Calculations on w-Al0.75Sc0.25N:B with B at 12.5% of cation sites (zero stress, one Al30Sc12B6N48 SQS supercell, coherent switching path through the planar layered-hexagonal structure) with r2SCAN+rVV10 (remark: not checked against measurements) yield a switching barrier of 179.9 meV per formula unit and an energy of the reversed state relative to the start, with the dopants left in place of 16.7 meV per formula unit.
With DFT-r2SCAN, we obtain for w-AlN:Sc with Sc at 27.1% of cation sites ((0001) thin film, in-plane biaxial strain 0%, one Al35Sc13N48 quasirandom supercell, homogeneous ferroelectric switching along the path through the planar h-BN-like configuration) (remark: not checked against measurements) a switching barrier of 283.3 meV per formula unit and an energy of the reversed state relative to the start, with the dopants left in place of 3.0 meV per formula unit.
Calculations on polar orthorhombic (space group No. 29) ZrO2 co-substituted with Al (3.12% of cation sites) and Gd (3.12% of cation sites) plus compensating O-site vacancies (1.56% of O sites) (mechanically free, single SQS configuration Zr30AlGdO63, uniform polarization flip, spacer layers turn polar and polar layers turn into spacers) with DFT-r2SCAN (remark: not checked against measurements) yield a switching barrier of 23.6 meV per formula unit, an energy of the reversed state relative to the start, with the dopants left in place of 20.3 meV per formula unit and a spontaneous polarization (half the charge switched along c) of 41.5 μC/cm².
Calculations on wurtzite Al0.67Sc0.33N with Ga on 16.7% of the cation sites ((0001) film at +1% biaxial strain, one quasi-random Al24Sc16Ga8N48 cell, uniform polarization reversal through the layered hexagonal structure) with r2SCAN+rVV10 (remark: not checked against measurements) yield a switching barrier of 206.1 meV per formula unit and an energy of the reversed state relative to the start, with the dopants left in place of 2.4 meV per formula unit.
With DFT-r2SCAN, we obtain for wurtzite AlN with B on 12.5% of the cation sites and Y on 12.5% of the cation sites (stress-free, one quasi-random Al36B6Y6N48 cell, uniform polarization reversal through the layered hexagonal structure) (remark: not checked against measurements) a switching barrier of 281.9 meV per formula unit and an energy of the reversed state relative to the start, with the dopants left in place of -19.3 meV per formula unit.
Calculations on polar orthorhombic (Pca21) Hf0.5Zr0.5O2 with Gd on 6.25% of the cation sites and compensating vacancies on 1.56% of the O sites ((111) film at +3% biaxial strain, one quasi-random Hf15Zr15Gd2O63 cell, lowest unconstrained path found for polarization reversal in 32 formula units) with DFT-PBEsol (remark: not checked against measurements) yield a switching barrier of 11.2 meV per formula unit.
Calculations on Fe-substituted polar orthorhombic Hf0.5Zr0.5O2 with Fe on 6.25% of cation sites and 1.56% of the O sites vacant to compensate it (zero external stress, single Hf15Zr15Fe2O63 SQS cell, lowest-lying free (unconstrained) switching path found, 32-f.u. cell) with DFT-PBEsol (remark: not checked against measurements) yield a switching barrier of 35.5 meV per formula unit.
With DFT (LDA), we obtain for polar orthorhombic (Pca21) Hf0.5Zr0.5O2 with Ge on 6.25% of the cation sites (Hf15Zr15Ge2O64 SQS (one configuration), (111) film strained biaxially by -1%, collective polarization reversal, o-t-o path) (remark: not checked against measurements; the tetragonal structure is distorted) a switching barrier of 30.3 meV per formula unit, an energy of the reversed state relative to the start, with the dopants left in place of 3.7 meV per formula unit and a spontaneous polarization (half the charge switched along c) of 51.1 μC/cm².
With HSE06 on r2SCAN+rVV10 geometries, we obtain for wurtzite AlN with Sc on 16.7% of the cation sites, with the dopants filling whole columns along c (stress-free, Al40Sc8N48 cell, lowest unconstrained path found for polarization reversal in 48 formula units) (remark: not checked against measurements) a switching barrier of 78.7 meV per formula unit.
Calculations on polar orthorhombic (Pca21) Hf0.5Zr0.5O2 with Ba on 6.25% of the cation sites and compensating vacancies on 3.12% of the O sites (stress-free, one quasi-random Hf15Zr15Ba2O62 cell, lowest unconstrained path found for polarization reversal in 32 formula units) with DFT (LDA) (remark: not checked against measurements; the path passes a structure below both polar states) yield a switching barrier of 21.9 meV per formula unit.
Calculations on wurtzite-type ZnO ((0001) film strained biaxially by 0%, single-domain switching through the nonpolar layered hexagonal structure) with RPA@r2SCAN on r2SCAN+rVV10 geometries (remark: not checked against measurements) yield a switching barrier of 278.1 meV per formula unit.
With DFT (LDA), we obtain for the polar Pca2₁ phase of HfO2 with 6.25 cat.% Gd and 6.25 cat.% Nb (zero external stress, single Hf28Gd2Nb2O64 SQS cell, concerted ferroelectric switching via tetragonal geometry) (remark: not checked against measurements; probably an upper bound) a switching barrier of 58.7 meV per formula unit.